Calculated properties

1. reaction Zn(C2H5)(dmap)* → Zn(C2H5)* + dmap* on Cu(111), dmap: 1-dimethylamino-2-propoxide: rev-vdW-DF2 (remark: DFT didn't follow the whole path) stretched Zn-N bond length in the TS geometry (bond breaking) 3.06 angstrom, magnitude of the imaginary frequency at the transition state in the rigid-slab approximation 36 cm^-1, net Bader charge of the adsorbate at the transition state -0.36 e, ΔE_ZPE‡ for the forward reaction -0.01 eV